Calculated properties

Formula, System, Functional, Remark, ¹⁷O C_Q [MHz], Electric field gradient asymmetry parameter
amorphous InGaZnO4 of low density (5.24 g/cm³), "O atom (neighbours Zn at 1.95 Å (which has 4 O), Ga at 1.96 Å (4 O), In at 2.11 Å (5 O), In at 2.26 Å (6 O); 2.46 Å from the defect) at interstitial H (charge -1; as H on metal; nearest metals Ga at 1.6 Å, Ga at 1.8 Å, Ga at 2.6 Å, Zn at 2.7 Å and Zn at 3.4 Å)", r2SCAN meta-GGA, such values missed their lab check; a learned potential made the glass; usually not the lowest form at this charge, 3.46, 0.24